Simulation summary

According to r2SCAN+rVV10, tetragonal AlGa₃Au₃CuTe₈ [P4̄] (temperature: 300) has a lattice thermal conductivity along the most conductive direction at room temperature (BTE, r2SCAN) of 0.47 W/m·K, a lattice contribution to the thermal conductivity at room temperature (directional average, single isotope per element, r2SCAN + BTE) of 0.46 W/m·K, a fractional four-phonon contribution to the inverse lifetime of heat-carrying phonons at room temperature from Boltzmann transport theory at the r2SCAN level of 31.2 %, a Λ at κ_cum/κL = 0.5 (r2SCAN phonon BTE, 300 K) of 5.6 nm, a r2SCAN-BTE κl ∥ a at room temperature of 0.47 W/m·K and a lattice thermal conductivity along the b axis at room temperature (BTE, r2SCAN) of 0.47 W/m·K.
At the r2SCAN level, stannite CdCu₂GeSe₄ [I4̄2m] shows a r2SCAN-BTE κl ∥ a at room temperature of 4.31 W/m·K, a lattice thermal conductivity along the b axis at room temperature (BTE, r2SCAN) of 4.31 W/m·K, a c-axis lattice thermal conductivity at room temperature from the Boltzmann transport equation with r2SCAN of 3.85 W/m·K, a Λ at κ_cum/κL = 0.5 (r2SCAN phonon BTE, 300 K) of 129.9 nm, a lattice contribution to the thermal conductivity at room temperature (directional average, single isotope per element, r2SCAN + BTE) of 4.19 W/m·K and a 4ph share of heat-carrying phonon scattering at room temperature in r2SCAN of 18 %.
According to r2SCANh, γ-MoBi₂O₆ has a net magnetization of 0.0 μB per atom.
At the r2SCAN level, rhombohedral Ti₃Sm₄O₁₂ [R3̄] shows a modulus of rigidity (G) of 90 GPa and a tensile modulus of 232 GPa.
At the r2SCAN level, hexagonal Ti₂AsS [P6̄m2] shows a modulus of rigidity (G) of 86 GPa and a tensile modulus of 212 GPa.
At the r2SCAN level, rhombohedral Mo₆Cu₃LaAs₂S₆ [R3̄] shows a modulus of rigidity (G) of 44 GPa and a tensile modulus of 116 GPa.
According to r2SCAN, Al2SiSe [I-42d] has a net magnetization of 0.0 μB per atom.
At the r2SCAN+rVV10 level, rhombohedral CdCaS₂ [R3̄m] shows a volume of 21 Å^3/atom.
According to HSE06, monoclinic Sn₂Ga₃InBe₂As₈ [P2] has a calculated direct gap Eg^dir of 1.21 eV.
At the r2SCAN level, rhombohedral HfGa₂MgN₄ [R3̄m] shows a formation energy from the elements of -1.0 eV per atom.
At the r2SCAN+U level, NiCaSi₂O₆ clinopyroxene shows a formation energy from the elements of -2.9 eV per atom.
According to r2SCAN, orthorhombic NbCuCs₂Te₄ [Pbcm] has a volume of 40 Å^3/atom.
At the r2SCAN level, monoclinic Pt₂GeP₂S (001) [Pc] (remark: may be polar) shows a specific surface energy of 1.5 J m-2.
According to r2SCAN, monoclinic CuLiO₂ [C2/m] has a density of 4.58 g/cm^3, a formation energy with respect to competing phases of 26 meV/atom and a cohesive energy per atom of 4.04 eV per atom.
At the r2SCAN+U level, monoclinic FeCuLu₂O₆ [P2₁/c] shows a maximum atomic magnetic moment μ_max of 3.37 μ_B, a magnetisation μ0M of 0.32 T and a FM stabilisation energy against the most favourable competing order of -53 meV per magnetic atom.
According to r2SCAN, cubic Ni₂SrKH₆ (331) [Fm3̄m] has a specific surface energy of 0.7 J m-2.